Computed values

| formula | space group | case | method | cell volume per atom [Å^3/atom] |
|---|---|---|---|---|
| tetragonal CdZnS2 | I-42d | NM calculation | r2SCAN | 22.3 |